DFT results

formula  case  theory  remark  binding energy Eb of the zirconium 3d5/2 level with respect to the vacuum level of the surface without adsorbates (calibrated to one measured line) [eV]
bare monoclinic ZrO2(-111)  surface Zr atom (bonded to 6 O and H; 0.9 Å below the adsorbate-free surface's top heavy atom) beside intact adsorbed SiHCl3, coverage 0.75 per nm²  HSE06 ΔSCF on r2SCAN+rVV10 geometries  its lab check passed, but had no case like this; its calibration, in a metal, may not carry over; at best metastable, as a reacted form is lower; less sure for a transition metal in a compound  186.46